compound  system  method  remark  ΔP_min, lowest principal value of the transition-state elastic dipole tensor less the orientational average of the ground-state one (P > 0 for expansion) [eV]  second-largest eigenvalue of the migration dipole tensor P_sad − ⟨Pgs⟩, ground state averaged over its orientations, positive sign for dilation [eV]  largest principal value of the saddle-point elastic dipole tensor relative to the orientationally averaged ground-state dipole tensor (positive for lattice expansion) [eV]
4H-carborundum  fluorine diffusing interstitially, path: the lowest for long-range travel within one plane, charge -1  DFT (PBEsol)  a rival form or path lies close; not checked against measurements  -2.9  -1.2  23.1